First-principles data

Crystal & System & Method & Remark & Energy of the heaped or upright form less the flat-lying form [eV] \\
\hline
Mn_4 cluster on the clean m-HfO2(-111) surface & not reacted with the substrate & rev-vdW-DF2 & the same calculation in r2SCAN+rVV10 missed its lab check; its magnetic state differs between methods & -0.12 \\
4-atom Mg nucleus on H-terminated Si(111) (1 H per top Si) & not reacted with the substrate & rev-vdW-DF2 & the same calculation in r2SCAN+rVV10 missed its lab check; a larger cell may hold a lower, longer shape; rests on an intact structure that is metastable against reacting with the surface & -0.15 \\
Bi_4 cluster adsorbed on Ru(0001) & not reacted with the substrate & r2SCAN+rVV10 & this method missed its lab check; a larger cell may hold a lower, longer shape & 3.68 \\
5-atom copper cluster supported on monolayer SnS2 in the 1T phase & not reacted with the substrate & rev-vdW-DF2 & the same calculation in r2SCAN+rVV10 missed its lab check; rests on an intact structure that is metastable against reacting with the surface; the flat form may be barely stable, or a saddle; the flat form isn't level & -0.38 \\
W_4 on TiN(111):O, with O in all sites of the next N layer & not reacted with the substrate & RPBE & the same calculation in r2SCAN+rVV10 missed its lab check; an idealized termination & 0.25 \\
Ru_5 cluster adsorbed on Cu(111) & not reacted with the substrate & r2SCAN+rVV10 & this method missed its lab check; its magnetic state differs between methods & 0.30 \\
Al_4/W2N(001), tetragonal β-Mo2N prototype, unterminated & not reacted with the substrate & RPBE & the same calculation in r2SCAN+rVV10 missed its lab check; the surface is metastable, as it has a lower form & 1.07 \\
Ir_4 cluster on 1L-MoTe2 & not reacted with the substrate & HSE06+D3(BJ)//r2SCAN+rVV10 & the same calculation in r2SCAN+rVV10 missed its lab check; rests on an intact structure that is metastable against reacting with the surface; the program warned about an electronic state; the flat form isn't level & -1.34 \\
a 5-atom Mo cluster on monolayer 1T-HfS2 & unreacted with the surface & DFT (PBEsol) & the same calculation in r2SCAN+rVV10 missed its lab check; rests on an intact structure that is metastable against reacting with the surface; the flat form isn't level & 0.14 \\
cluster of 5 Ag atoms on a 1L h-BN sheet & not reacted with the substrate & DFT (PBEsol) & the same calculation in r2SCAN+rVV10 missed its lab check; the program warned about an electronic state & 0.07 \\
W_2 on the α-cristobalite SiO2(101) surface, surface Cl concentration 4.9 nm⁻² & not reacted with the substrate & rev-vdW-DF2 & the same calculation in r2SCAN+rVV10 missed its lab check; rests on an intact structure that is metastable against reacting with the surface & 0.06 \\
clean distorted cubic TaN(100) surface with an adsorbed Cu_3 cluster & not reacted with the substrate & RPBE & the same calculation in r2SCAN+rVV10 missed its lab check; a soft, vacancy-free slab, unlike the real crystal & 0.28 \\
a 5-atom Ta cluster on a free monolayer of MoS2, with one top S in 16 missing & unreacted with the surface & rev-vdW-DF2 & the same calculation in r2SCAN+rVV10 missed its lab check; rests on an intact structure that is metastable against reacting with the surface; the flat form isn't level & -1.11 \\
Al_4 cluster on 1L-WSe2 & not reacted with the substrate & rev-vdW-DF2 & the same calculation in r2SCAN+rVV10 missed its lab check & 0.68 \\
Co_2 cluster on 1L-WS2 & not reacted with the substrate & r2SCAN+rVV10 & this method missed its lab check; rests on an intact structure that is metastable against reacting with the surface & 0.50 \\
a 4-atom Cu cluster on fluorinated α-Al2O3(0001), with 15.3 bridging F per nm² & unreacted with the surface & HSE06+D3(BJ)//r2SCAN+rVV10 & the same calculation in r2SCAN+rVV10 missed its lab check & -0.02 \\